Crystal & Case & Method & Remark & Result \\
\hline
ZrO2 (polar orthorhombic, Pca2_1) co-doped with La on 3.12% and Gd on 3.12% of cation sites, with charge-compensating vacancies on 1.56% of the O sublattice & zero stress, single Zr30LaGdO63 SQS, homogeneous polarization switching via Pbcm, O ions crossing the cation planes & r2SCAN & not checked against measurements & barrier height for polarization switching 132.7 meV per formula unit; energy offset of the reversed-polarization state from the starting state, without dopant migration -3.9 meV per formula unit; ferroelectric polarization Ps along c, half of the total reversal 2P_s 66.6 μC cm⁻² \\
w-AlN:Cr with Cr at 8.33% of cation sites & stress-free, single Al44Cr4N48 special quasirandom structure, collective polarization reversal through the hexagonal-BN-like intermediate & r2SCAN+rVV10 & not checked against measurements; an electronic state is unsure & barrier height for polarization switching 160.7 meV per formula unit; energy offset of the reversed-polarization state from the starting state, without dopant migration -0.1 meV per formula unit; ferroelectric polarization Ps along c, half of the total reversal 2P_s 130.3 μC cm⁻² \\
wurtzite Al0.67Sc0.33N with La on 16.7% of the cation sites & (0001) film at +2% biaxial strain, one quasi-random Al24Sc16La8N48 cell, lowest unconstrained path found for polarization reversal in 48 formula units & PBEsol & not checked against measurements & barrier height for polarization switching 24.9 meV per formula unit \\
ZrO2 (polar orthorhombic, Pca2_1) co-doped with Y on 3.12% and Ga on 3.12% of cation sites, with charge-compensating vacancies on 1.56% of the O sublattice & zero stress, single Zr30YGaO63 SQS, homogeneous polarization switching via Pbcm, O ions crossing the cation planes & PBEsol & not checked against measurements & barrier height for polarization switching 121.9 meV per formula unit; energy offset of the reversed-polarization state from the starting state, without dopant migration 2.6 meV per formula unit; ferroelectric polarization Ps along c, half of the total reversal 2P_s 67.5 μC cm⁻² \\
Pca2₁ ZrO2 with 3.12% Mg on cation sites, compensated by vacancies on 1.56% of O sites & (001) film, +2% biaxial strain, Zr31MgO63 SQS cell, homogeneous polarization switching via the tetragonal phase & HSE06 on r2SCAN+rVV10 geometries & not checked against measurements; the band's highest image may be no saddle; the tetragonal structure is no minimum here, so the path may pass by others & barrier height for polarization switching 34.5 meV per formula unit \\
Ti-substituted Pca2₁ Hf0.5Zr0.5O2, 6.25% of cation sites & (001) film, 0% biaxial strain, Hf15Zr15Ti2O64 SQS cell, homogeneous polarization switching via the tetragonal phase & HSE06 on r2SCAN+rVV10 geometries & not checked against measurements & barrier height for polarization switching 55.2 meV per formula unit \\
polar orthorhombic (Pca21) ZrO2 with Ce on 6.25% of the cation sites & (001) film at 0% biaxial strain, one quasi-random Zr30Ce2O64 cell, lowest unconstrained path found for polarization reversal in 32 formula units & r2SCAN+rVV10 & not checked against measurements & barrier height for polarization switching 32.3 meV per formula unit \\
Hf0.5Zr0.5O2, polar orthorhombic Pca21 structure, O sublattice 1.56% vacant with no charge compensation & ε = -2% (biaxial), (001) film, Hf16Zr16O63 SQS supercell, uniform P reversal, spacer and polar layers trading places & LDA & not checked against measurements & barrier height for polarization switching 54.6 meV per formula unit; energy offset of the reversed-polarization state from the starting state, without dopant migration 5.0 meV per formula unit; ferroelectric polarization Ps along c, half of the total reversal 2P_s 62.4 μC cm⁻² \\
polar orthorhombic (Pca21) Hf0.5Zr0.5O2 & (111) film at -2% biaxial strain, one quasi-random Hf16Zr16O64 cell, uniform polarization reversal with oxygen crossing the cation planes, through Pbcm & HSE06 on r2SCAN+rVV10 geometries & not checked against measurements & barrier height for polarization switching 163.3 meV per formula unit \\
polar orthorhombic (Pca21) ZrO2 with Yb on 12.5% of the cation sites and compensating vacancies on 3.12% of the O sites & stress-free, one quasi-random Zr28Yb4O62 cell, lowest unconstrained path found for polarization reversal in 32 formula units & PBEsol & not checked against measurements & barrier height for polarization switching 5.0 meV per formula unit \\
wurtzite Al0.75Sc0.25N with Ca on 2.08% of the cation sites and Zr on 2.08% of the cation sites & stress-free, one quasi-random Al34Sc12ZrCaN48 cell, uniform polarization reversal through the layered hexagonal structure & LDA & not checked against measurements & barrier height for polarization switching 77.7 meV per formula unit; energy offset of the reversed-polarization state from the starting state, without dopant migration 9.4 meV per formula unit; ferroelectric polarization Ps along c, half of the total reversal 2P_s 113.6 μC cm⁻² \\
polar orthorhombic (Pca21) ZrO2 with Sr on 6.25% of the cation sites and compensating vacancies on 3.12% of the O sites, with the dopants filling adjacent cation planes in turn, normal to the polar phase's b axis & stress-free Zr30Sr2O62 supercell, uniform polarization switching through the Pbcm phase, oxygen passing through the cation planes & r2SCAN & not checked against measurements & barrier height for polarization switching 172.0 meV per formula unit; energy offset of the reversed-polarization state from the starting state, without dopant migration 0.0 meV per formula unit; ferroelectric polarization Ps along c, half of the total reversal 2P_s 64.6 μC cm⁻² \\
polar orthorhombic (Pca21) HfO2 & film orientation (111), biaxial strain +2%, switching mode uniform, path via Pbcm with O through the cation planes & r2SCAN & not checked against measurements & barrier height for polarization switching 197.7 meV per formula unit; ferroelectric polarization Ps along c, half of the total reversal 2P_s 73.1 μC cm⁻² \\
ZrO2:(In,Ta) in the polar Pca2₁ phase, on 6.25% and 6.25% of cation sites respectively & stress-free, one Zr28In2Ta2O64 SQS, homogeneous ferroelectric reversal along the tetragonal-mediated path & r2SCAN+rVV10 & not checked against measurements & barrier height for polarization switching 42.7 meV per formula unit; energy offset of the reversed-polarization state from the starting state, without dopant migration -1.4 meV per formula unit; ferroelectric polarization Ps along c, half of the total reversal 2P_s 53.4 μC cm⁻² \\
Ga,F-codoped polar orthorhombic ZrO2 (Pca2₁) with Ga on 12.5% of cation sites and F on 6.25% of anion sites & zero stress, single Zr28Ga4O60F4 SQS, homogeneous polarization switching via Pbcm, O ions crossing the cation planes & r2SCAN+rVV10 & not checked against measurements & barrier height for polarization switching 133.1 meV per formula unit; energy offset of the reversed-polarization state from the starting state, without dopant migration 15.8 meV per formula unit; ferroelectric polarization Ps along c, half of the total reversal 2P_s 75.8 μC cm⁻² \\
polar orthorhombic (Pca21) Hf0.5Zr0.5O2 with Al on 6.25% of the cation sites and compensating vacancies on 1.56% of the O sites & stress-free, one quasi-random Hf15Zr15Al2O63 cell, uniform polarization reversal with the polar and spacer layers swapping roles & r2SCAN & not checked against measurements & barrier height for polarization switching 40.9 meV per formula unit; energy offset of the reversed-polarization state from the starting state, without dopant migration 22.9 meV per formula unit; ferroelectric polarization Ps along c, half of the total reversal 2P_s 40.6 μC cm⁻² \\
Pca2_1 HfO2:Si with 3.12% Si on the cation sublattice and 1.56% uncompensated O vacancies on the O sublattice & zero stress, single Hf31SiO63 SQS, homogeneous polarization switching via Pbcm, O ions crossing the cation planes & HSE06 on r2SCAN+rVV10 geometries & not checked against measurements & barrier height for polarization switching 202.0 meV per formula unit \\
Ce-substituted Pca2₁ Hf0.5Zr0.5O2, 6.25% of cation sites & (111) film, -3% biaxial strain, one Hf15Zr15Ce2O64 SQS, lowest-barrier unconstrained switching path found, 32 f.u. & PBEsol & not checked against measurements; the path passes a structure below both polar states & barrier height for polarization switching 7.2 meV per formula unit \\
wurtzite AlN with La on 8.33% of the cation sites & (0001) film at +1% biaxial strain, one quasi-random Al44La4N48 cell, lowest unconstrained path found for polarization reversal in 48 formula units & PBEsol & not checked against measurements & barrier height for polarization switching 58.8 meV per formula unit \\
Ge-substituted Pca2₁ ZrO2, 6.25% of cation sites & ε = +1% (biaxial), (001) film, Zr30Ge2O64 SQS supercell, uniform P reversal, spacer and polar layers trading places & HSE06 on r2SCAN+rVV10 geometries & not checked against measurements & barrier height for polarization switching 8.6 meV per formula unit \\
polar orthorhombic (Pca21) HfO2 with 50% Zr on the cation sites, the dopants filling adjacent cation planes in turn, normal to the a axis & polar–spacer layer exchange pathway, uniform ferroelectric switching in a Hf16Zr16O64 supercell at zero stress & LDA & not checked against measurements; another path to the same state is lower & barrier height for polarization switching 145.7 meV per formula unit \\
Ga,F-codoped polar orthorhombic ZrO2 (Pca2₁) with Ga on 6.25% of cation sites and F on 3.12% of anion sites & zero stress, single Zr30Ga2O62F2 SQS, lowest-energy unconstrained switching path found, 32 f.u. reversed & LDA & not checked against measurements; its saddle is one of uniform reversal & barrier height for polarization switching 34.1 meV per formula unit \\
Pca2₁ ZrO2 with 6.25% Y on cation sites, compensated by vacancies on 1.56% of O sites & ε = 0% (biaxial), (111) film, Zr30Y2O63 SQS supercell, uniform P reversal, spacer and polar layers trading places & LDA & not checked against measurements & barrier height for polarization switching 29.5 meV per formula unit; energy offset of the reversed-polarization state from the starting state, without dopant migration 17.3 meV per formula unit; ferroelectric polarization Ps along c, half of the total reversal 2P_s 49.9 μC cm⁻² \\
w-AlN:Gd with Gd at 16.7% of cation sites & ε = +3% (biaxial), (0001) film, Al40Gd8N48 SQS supercell, collective wurtzite-to-wurtzite inversion via the layered-hexagonal geometry & r2SCAN & not checked against measurements & barrier height for polarization switching 262.3 meV per formula unit; energy offset of the reversed-polarization state from the starting state, without dopant migration 3.6 meV per formula unit \\
Ce-substituted Pca2₁ ZrO2, 3.12% of cation sites & zero stress, single Zr31CeO64 SQS, homogeneous polarization switching via Pbcm, O ions crossing the cation planes & HSE06 on r2SCAN+rVV10 geometries & not checked against measurements & barrier height for polarization switching 162.9 meV per formula unit \\
w-Al0.75Sc0.25N:La with La at 16.7% of cation sites & ε = -1% (biaxial), (0001) film, Al28Sc12La8N48 SQS supercell, collective wurtzite-to-wurtzite inversion via the layered-hexagonal geometry & r2SCAN+rVV10 & not checked against measurements & barrier height for polarization switching 349.2 meV per formula unit; energy offset of the reversed-polarization state from the starting state, without dopant migration -8.0 meV per formula unit; ferroelectric polarization Ps along c, half of the total reversal 2P_s 109.4 μC cm⁻² \\
ZrO2:(Lu,Nb) in the polar Pca2₁ phase, on 6.25% and 6.25% of cation sites respectively & zero stress, single Zr28Lu2Nb2O64 SQS, homogeneous polarization switching via Pbcm, O ions crossing the cation planes & r2SCAN+rVV10 & not checked against measurements & barrier height for polarization switching 124.7 meV per formula unit; energy offset of the reversed-polarization state from the starting state, without dopant migration 0.4 meV per formula unit; ferroelectric polarization Ps along c, half of the total reversal 2P_s 66.4 μC cm⁻² \\
Sn-substituted Pca2₁ HfO2, 6.25% of cation sites & zero stress, single Hf30Sn2O64 SQS, lowest-energy unconstrained switching path found, 32 f.u. reversed & HSE06 on r2SCAN+rVV10 geometries & not checked against measurements & barrier height for polarization switching 71.2 meV per formula unit \\
wurtzite-type Al0.75Sc0.25N doped with magnesium on 2.08% of the cation sites and oxygen on 2.08% of the anion sites & zero stress, single Al35Sc12MgN47O SQS, lowest-energy unconstrained switching path found, 48 f.u. reversed & LDA & not checked against measurements & barrier height for polarization switching 73.1 meV per formula unit \\
ZrO2:(Y,Ta) in the polar Pca2₁ phase, on 3.12% and 3.12% of cation sites respectively & stress-free, one Zr30YTaO64 SQS, homogeneous ferroelectric reversal along the tetragonal-mediated path & HSE06 on r2SCAN+rVV10 geometries & not checked against measurements & barrier height for polarization switching 37.9 meV per formula unit \\
polar orthorhombic (Pca21) ZrO2 with Y on 6.25% of the cation sites, Ga on 6.25% of the cation sites and compensating vacancies on 3.12% of the O sites & stress-free, one quasi-random Zr28Y2Ga2O62 cell, uniform polarization reversal with oxygen crossing the cation planes, through Pbcm & r2SCAN+rVV10 & not checked against measurements & barrier height for polarization switching 134.7 meV per formula unit; energy offset of the reversed-polarization state from the starting state, without dopant migration 39.4 meV per formula unit; ferroelectric polarization Ps along c, half of the total reversal 2P_s 77.5 μC cm⁻² \\
wurtzite GaN with Sc on 41.7% of the cation sites & (0001) film at +2% biaxial strain, one quasi-random Ga28Sc20N48 cell, uniform polarization reversal through the layered hexagonal structure & r2SCAN+rVV10 & not checked against measurements & barrier height for polarization switching 157.0 meV per formula unit; energy offset of the reversed-polarization state from the starting state, without dopant migration -1.5 meV per formula unit \\